Computed values

According to r²SCAN, a chalcopyrite beryllium silicon nitride(112) slab has a surface energy per unit area of 3.39 J/m^2.
According to r²SCAN+rVV10, the (10-12) surface of TaWAs2 (P-6m2) has a surface energy per unit area of 1.89 J/m^2.
According to r²SCAN, a Zr6Al2N(211) slab (#225) has a surface energy per unit area of 1.84 J/m^2.
In the lab, SiC (phase not stated) shows a mean surface energy of 2.8 J/m² (ceramic). According to r²SCAN, the (301) facet of SiC (carborundum) (#58) has a surface energy per unit area of 2.68 J/m^2.
According to r²SCAN+U, a NiMnIn2O6(100) slab (#14) has a surface energy per unit area of 1.58 J/m^2.
At the r²SCAN level, a Ho2Al(012) slab (#62) (remark: perhaps lowered by a distortion) shows a surface energy per unit area of 1.24 J/m^2.
According to r²SCAN+rVV10, a ScMgAl2(101) slab (#139) has a surface energy per unit area of 1.31 J/m^2.
At the r²SCAN level, a Zr3Ta2Ge3(11-22) slab (#193) shows a surface energy per unit area of 2.05 J/m^2.